crystal; system; theory; N↑ − N↓ summed over all Ga atoms [electrons]; N↑ − N↓ summed over all H atoms [electrons]; N↑ − N↓ summed over all Li atoms [electrons]; N↑ − N↓ summed over all N atoms [electrons]
hexagonal GaN; pair made of a Li-for-Ga substitution and an interstitial H atom, spin-1/2 center with charge 0, near-Cs symmetry; r2SCAN on HSE06 geometries; -0.03; 0.00; 0.03; 1.00